Simulation summary

ScGe (Cmcm) | r2SCAN | volume-normalised absorption cross-section of a small spherical particle in water over 400–700 nm 12 μm²/μm³ | volume-normalised absorption cross-section of a small spherical particle in water over 700–1350 nm 7.4 μm²/μm³
GaNi (C2/m) | r2SCAN | Fermi-level DOS projected onto Ni 3d orbitals (per eV per Ni atom) 0.52 | Fermi-level DOS projected onto Ga 4s orbitals (per eV per Ga atom) 0.040 | Fermi-level DOS projected onto Ga 4p orbitals (per eV per Ga atom) 0.23
RbTlIn2Br8 (I-4) | r2SCAN+rVV10 | hole effective mass m_h* in the (001) plane 3.6 m0 | hole effective mass along c 8.3 m0
MoVSr2O6 (Pmmm) | r2SCAN+U | average volume per atom 12 Å³/atom
IrPaPO (P4/nmm) | r2SCAN | formation energy -2.1 eV per atom
CaCs2F4 (I4/mmm) | r2SCAN | unsigned quadrupole coupling constant (QCC) of Ca 0.552 MHz | highest nuclear quadrupole resonance frequency of calcium 0.118 MHz
ottemannite tin sesquisulfide (Pnma) | r2SCAN+rVV10 | C11 36.0 GPa | C12 26.4 GPa | C13 18.0 GPa | C22 99.8 GPa | C23 21.6 GPa | C33 36.7 GPa
Pt3Zr3As4 (I-43d) | HSE06 | calculated bandgap 1.6 eV
Ag4GeP10 (R3m) | r2SCAN (remark: metallic, and in good metals electrons carry most of the heat) | B/G ratio 1.99 | longitudinal sound velocity v_L 5.01 km s⁻¹ | shear wave velocity 2.75 km s⁻¹ | mean sound velocity v_m 3.07 km s⁻¹ | T_D 338 K | theoretical minimum κ_L 0.80 W/mK
PtSrN (P42/mmc) | HSE06 | calculated SOC-corrected band gap 0.00 eV
Rh5Zr2Si (Pbam) | r2SCAN | volume-normalised absorption cross-section of a small spherical particle in water over 400–700 nm 8.5 μm²/μm³ | volume-normalised absorption cross-section of a small spherical particle in water over 700–1350 nm 3.4 μm²/μm³
TiU2S5 (Pnma) | r2SCAN | d_NN(Ti–S) 2.42 angstrom | d_NN(U–S) 2.79 angstrom